First-principles data

PdSi [Pnma], suspended (010)-oriented film, 1.38 nm in thickness,, thickness of 8 atomic planes
functional: RPBE on rescaled r2SCAN geometries
density of states at the Fermi level: 0.351 states/(eV atom)

CuAl2 [I4/mcm], randomly placed S atoms on Al sites, 6.2 per 100 lattice sites, or 9% of the Al sites
functional: r2SCAN on PBEsol geometries
remark: many defects may have changed form on relaxing
density of states at the Fermi level: 0.28 states/(eV atom)

OsSi [Pm-3m], suspended (110)-oriented film, 0.83 nm in thickness,, thickness of 4 atomic planes
functional: DFT-r2SCAN
density of states at the Fermi level: 0.391 states/(eV atom)

Al3Ni2 [P-3m1], suspended (10-10)-oriented film, 1.8 nm in thickness,, 16-layer slab, Al-terminated on both sides
functional: PBEsol on rescaled r2SCAN geometries
density of states at the Fermi level: 0.265 states/(eV atom)

Al3Pd2 [P-3m1], unsupported Ø 1.03 nm nanowire with [10-10] axial orientation, made, modeled as a periodic Al22Pd16 cell of 38 atoms
functional: PBEsol + non-self-consistent spin-orbit coupling on rescaled r2SCAN geometries
density of states at the Fermi level: 0.329 states/(eV atom)

Ti [P63/mmc], free-standing 0.23 nm thick (0001) film, 1 atomic layer
functional: RPBE on rescaled r2SCAN geometries
density of states at the Fermi level: 1.60 states/(eV atom)

CoSi [P213], randomly placed interstitial N atoms, 3.1 per 100 lattice sites, begun with parallel moments
functional: DFT-PBEsol
density of states at the Fermi level: 0.23 states/(eV atom)

AlPt [P2_13], suspended (100)-oriented film, 1.22 nm in thickness,, 10 atomic layers thick, Al/Pt termination on both sides, each cut 0.92 Å above the adjacent Al/Pt layer, ordered N adsorption on the top side at a coverage of 4.2 atoms/nm²
functional: DFT-r2SCAN
remark: the adsorbed layer is unstable against desorbing as molecules
density of states at the Fermi level (per atom of the conductor): 0.197 states/(eV atom)

Rh [Fm-3m], randomly placed F atoms on Rh sites, 2.9 per 100 lattice sites
functional: r2SCAN on PBEsol geometries
remark: many defects may have changed form on relaxing
density of states at the Fermi level: 1.2 states/(eV atom)

AlRu [Pm-3m], Si randomly substituted for Al, c = 25.0/100 per lattice site, or 50% relative to Al sites only
functional: r2SCAN on PBEsol geometries
density of states at the Fermi level: 0.40 states/(eV atom)

AlTi [P4/mmm], suspended (111)-oriented film, 2.31 nm in thickness,, hkl in the 4-atom cell basis, number of atomic layers = 10
functional: RPBE on rescaled r2SCAN geometries
remark: a lower magnetic state may have been missed; functionals differ widely on its moments
density of states at the Fermi level: 0.885 states/(eV atom)

LaSi2 [I41/amd], randomly placed La vacancies, 6.2 per 100 lattice sites, or 19% of the La sites
functional: r2SCAN on PBEsol geometries
remark: from only two cells
density of states at the Fermi level: 0.39 states/(eV atom)

Al3Ru2 [I4/mmm], chemical (antisite) disorder, S = 0.75, where S = 1 is full order and S = 0 a random alloy, magnetic moments started ferromagnetic
functional: LDA on PBEsol geometries
remark: relaxed without spin
density of states at the Fermi level: 0.42 states/(eV atom)
energy above the perfect crystal: 0.182 eV/atom

AlRh [Pm-3m], Mg randomly substituted for Al, c = 25.0/100 per lattice site, or 50% relative to Al sites only
functional: LDA on PBEsol geometries
density of states at the Fermi level: 0.29 states/(eV atom)

HfN [Fm-3m], unsupported Ø 1.02 nm nanowire with [100] axial orientation, made, modeled as a periodic Hf16N16 cell of 32 atoms
functional: PBEsol + non-self-consistent spin-orbit coupling on rescaled r2SCAN geometries
density of states at the Fermi level: 0.596 states/(eV atom)

AsNb [I4_1md], suspended (112)-oriented film, 0.68 nm in thickness,, thickness: 6 atomic layers, termination: asymmetric (Nb on top), adsorbate: O (ordered, top side only), coverage: 3.2 atoms/nm²
functional: PBEsol on rescaled r2SCAN geometries
remark: functionals differ widely on its moments
density of states at the Fermi level (per atom of the conductor): 0.754 states/(eV atom)

Re [P6_3/mmc], unsupported Ø 0.48 nm nanowire with [10-10] axial orientation, made, 6 atoms/cell
functional: PBEsol + non-self-consistent spin-orbit coupling on rescaled r2SCAN geometries
remark: functionals differ widely on its moments
density of states at the Fermi level: 1.13 states/(eV atom)

Si2Ti [Fddd], suspended (001)-oriented film, 2.98 nm in thickness,, a < b < c, 14 atomic layers thick, ordered F adlayer on the top surface at 5.1 atoms/nm²
functional: PBEsol on rescaled r2SCAN geometries
density of states at the Fermi level (per atom of the conductor): 0.396 states/(eV atom)

Cu [Fm-3m], Ag randomly substituted for Cu, concentration of 5.8 per 100 host sites
functional: DFT-PBEsol
density of states at the Fermi level: 0.31 states/(eV atom)

Al [Fm-3m], randomly placed Ru atoms on Al sites, 2.9 per 100 lattice sites
functional: LDA on PBEsol geometries
density of states at the Fermi level: 0.39 states/(eV atom)

Co [P6_3/mmc], suspended (10-10)-oriented film, 1.7 nm in thickness,, 16 atomic planes, both surfaces ending in Co 0.71 Å above the adjacent plane as cut
functional: RPBE on rescaled PBEsol geometries
density of states at the Fermi level: 0.955 states/(eV atom)